Relaxed structures from a DFT study of these cases:
- perovskite BaTiO3 with 4 Na for Ba and 4 Ta for Ti in 8 formula units; one quasi-random cell, stress-free
- perovskite NaTaO3; stress-free

They can include metastable forms, forms that only their symmetry keeps from distorting, and reference structures, such as a clean host or a free molecule. Many lattices were held, and may come from another functional. Learned potentials proposed many of the starting structures, and made any amorphous part.

A crystal, started in the perovskite structure (4 Ba, 4 Na, 24 O, 4 Ta and 4 Ti atoms), loosely relaxed in PBEsol with the lattice free:
40
Lattice="7.9543 -0.0033 0.0042 -0.0033 7.9681 0.0162 0.0042 0.0161 7.9222" pbc="T T T"
Ba 0.06 0.061 0.008
Ba 0.046 3.939 0.016
Na 3.837 0.288 0.066
Na 3.831 3.875 0.084
O 0.089 1.965 1.959
O 4.031 1.98 1.956
Ti 5.824 2.078 1.995
O 2.023 3.964 1.958
O 6.01 3.961 1.979
Ta 2.026 5.949 2.021
O 3.996 5.922 2.031
O 0.013 5.958 1.956
Ta 5.942 5.959 2.002
O 2.036 7.925 1.97
O 5.983 7.917 1.989
Ti 1.929 2.065 2.074
O 5.972 1.937 3.95
O 2.029 1.97 3.925
Ba 0.048 0.067 3.969
Ba 3.932 0.065 3.966
O 1.973 5.95 3.958
O 5.996 5.99 3.972
Na 0.143 3.956 4.067
Na 3.757 3.961 4.064
O 3.986 1.998 5.918
Ta 5.935 2.04 5.945
O 7.953 1.972 5.93
O 1.969 3.958 5.921
O 5.99 3.983 5.933
O 3.98 5.929 5.889
O 2.003 7.883 5.942
Ti 2.034 2.157 6.014
Ti 2.055 6.05 6.009
Ta 5.945 5.96 5.964
O 7.931 5.975 5.976
O 5.95 7.958 5.957
O 2.016 2.004 7.868
O 5.998 1.997 7.916
O 1.997 5.932 7.919
O 5.97 5.938 7.934

A crystal, started in the perovskite structure (BaNaTaTiO6), loosely relaxed in PBEsol with the lattice free:
{"group": "Cc", "cell": {"a": 11.266, "b": 11.265, "c": 7.919, "beta": 90.28}, "sites": [["Ba", "4a", 0.0111, 0.0003, 0.9956], ["Ba", "4a", 0.2543, 0.2436, 0.4959], ["Na", "4a", 0.2672, 0.2283, 0.9872], ["Na", "4a", 0.4939, 0.0053, 0.9838], ["O", "4a", 0.1212, 0.1296, 0.249], ["O", "4a", 0.1248, 0.3773, 0.7451], ["O", "4a", 0.1252, 0.127, 0.7491], ["O", "4a", 0.1252, 0.3758, 0.2525], ["O", "4a", 0.2509, 0.4989, 0.4973], ["O", "4a", 0.2511, 0.0015, 0.5023], ["O", "4a", 0.3733, 0.3766, 0.7465], ["O", "4a", 0.3744, 0.1238, 0.7501], ["O", "4a", 0.3753, 0.1249, 0.2495], ["O", "4a", 0.3756, 0.3745, 0.2491], ["O", "4a", 0.4975, 0.249, 0.4983], ["O", "4a", 0.4996, 0.2496, 0.9983], ["Ta", "4a", 0.0032, 0.2544, 0.7432], ["Ta", "4a", 0.251, 0.4987, 0.7463], ["Ti", "4a", 0.0133, 0.2521, 0.2396], ["Ti", "4a", 0.2665, 0.0057, 0.7397]]}

A crystal, started in the perovskite structure (BaNaTaTiO6), relaxed in PBEsol with the lattice free:
{"group": "Cc", "cell": {"a": 11.272, "b": 11.241, "c": 7.919, "beta": 90.14}, "sites": [["Ba", "4a", 0.0045, 0.0003, 0.9959], ["Ba", "4a", 0.2481, 0.2435, 0.4961], ["Na", "4a", 0.2427, 0.2328, 0.9932], ["Na", "4a", 0.4744, 0.005, 0.9921], ["O", "4a", 0.0026, 0.2501, 0.4976], ["O", "4a", 0.1257, 0.1273, 0.7488], ["O", "4a", 0.1265, 0.3734, 0.2472], ["O", "4a", 0.1276, 0.3754, 0.7457], ["O", "4a", 0.1302, 0.1203, 0.2491], ["O", "4a", 0.2528, 0.0007, 0.5026], ["O", "4a", 0.2536, 0.4976, 0.4954], ["O", "4a", 0.3753, 0.3736, 0.2466], ["O", "4a", 0.3765, 0.1288, 0.75], ["O", "4a", 0.3771, 0.377, 0.7455], ["O", "4a", 0.3785, 0.1216, 0.2507], ["O", "4a", 0.4992, 0.2509, 0.498], ["Ta", "4a", 0.2437, 0.4961, 0.2436], ["Ta", "4a", 0.4998, 0.2446, 0.2499], ["Ti", "4a", 0.2473, 0.0066, 0.2351], ["Ti", "4a", 0.488, 0.2417, 0.7511]]}

A crystal, started in the perovskite structure (BaNaTaTiO6), relaxed in r2SCAN+rVV10 with the lattice free:
{"group": "Cc", "cell": {"a": 11.277, "b": 11.245, "c": 7.921, "beta": 90.15}, "sites": [["Ba", "4a", 0.0045, 0.0002, 0.996], ["Ba", "4a", 0.2483, 0.2438, 0.4963], ["Na", "4a", 0.2431, 0.2325, 0.9926], ["Na", "4a", 0.4743, 0.0054, 0.992], ["O", "4a", 0.002, 0.2511, 0.4978], ["O", "4a", 0.1255, 0.1279, 0.7492], ["O", "4a", 0.1258, 0.374, 0.2469], ["O", "4a", 0.1272, 0.3757, 0.7462], ["O", "4a", 0.1309, 0.1207, 0.2482], ["O", "4a", 0.2525, 0.4977, 0.4955], ["O", "4a", 0.2538, 0.0001, 0.5026], ["O", "4a", 0.3745, 0.373, 0.2462], ["O", "4a", 0.3763, 0.3769, 0.7459], ["O", "4a", 0.3768, 0.1283, 0.7508], ["O", "4a", 0.3792, 0.1208, 0.2504], ["O", "4a", 0.4992, 0.2499, 0.4978], ["Ta", "4a", 0.2434, 0.4964, 0.2436], ["Ta", "4a", 0.4999, 0.2441, 0.25], ["Ti", "4a", 0.2483, 0.0069, 0.2351], ["Ti", "4a", 0.4885, 0.2405, 0.7511]]}

A crystal, started in the perovskite structure (BaNaTaTiO6), relaxed in LDA with the lattice free:
{"group": "Cc", "cell": {"a": 11.184, "b": 11.144, "c": 7.853, "beta": 90.16}, "sites": [["Ba", "4a", 0.0046, 0.0001, 0.996], ["Ba", "4a", 0.2484, 0.2434, 0.4962], ["Na", "4a", 0.2401, 0.2298, 0.9924], ["Na", "4a", 0.4701, 0.0076, 0.9896], ["O", "4a", 0.0034, 0.2509, 0.4976], ["O", "4a", 0.126, 0.1265, 0.749], ["O", "4a", 0.1261, 0.3731, 0.2471], ["O", "4a", 0.1293, 0.3741, 0.7473], ["O", "4a", 0.1303, 0.1214, 0.2491], ["O", "4a", 0.2528, 0.0002, 0.5015], ["O", "4a", 0.2548, 0.4965, 0.4956], ["O", "4a", 0.3755, 0.3731, 0.2464], ["O", "4a", 0.3757, 0.1287, 0.75], ["O", "4a", 0.3783, 0.3776, 0.746], ["O", "4a", 0.3793, 0.1199, 0.2517], ["O", "4a", 0.4995, 0.2515, 0.4989], ["Ta", "4a", 0.244, 0.4962, 0.2438], ["Ta", "4a", 0.4995, 0.244, 0.2493], ["Ti", "4a", 0.2472, 0.0053, 0.2369], ["Ti", "4a", 0.489, 0.242, 0.7498]]}
